First-principles data

Formula & System & Theory & Remark & Result \\
\hline
α-cristobalite SiO2(101) surface with 4.9 NH2 groups per nm² & etch step (*O)3Si(NH2) + HF(g) → (*O)2SiF(NH2) + *OH (HF breaking the Si-O back bond, with a neighbouring group of the surface as the proton's relay), lateral cell size: 1.63 nm² & HSE06-D3(BJ)//r2SCAN+rVV10 & the surface is metastable, as it has a lower form & calculated electronic gap of the starting thin slab model, counting surface states 6.05 eV; position of the slab's highest filled level prior to reaction, with the vacuum level set to zero -6.70 eV; slab conduction band minimum (CBM) including surface states, relative to vacuum, before reaction -0.64 eV; calculated gap between the highest occupied and lowest unoccupied levels of the thin slab with adsorbed products, including surface states 5.80 eV \\
(110) surface of silicon with every outermost atom terminated by a single hydrogen atom & etch step H2O2(g) → H2O (near the surface, with no covalent bond to it) + O (on the site's own Si and its neighbour H), with the surface's Si-H (the named bond) parted (the first reaction of H2O2 near the Si-H end group's bond of (*Si)(*SiH)2SiH), lateral cell size: 1.25 nm² & HSE06-D3(BJ)//r2SCAN+rVV10 & its k-points omit Γ, so the gap may be too wide & calculated electronic gap of the starting thin slab model, counting surface states 2.51 eV; position of the slab's highest filled level prior to reaction, with the vacuum level set to zero -5.54 eV; slab conduction band minimum (CBM) including surface states, relative to vacuum, before reaction -3.03 eV; calculated band gap of the thin slab at the transition state, including surface states 1.71 eV; calculated gap between the highest occupied and lowest unoccupied levels of the thin slab with adsorbed products, including surface states 2.51 eV \\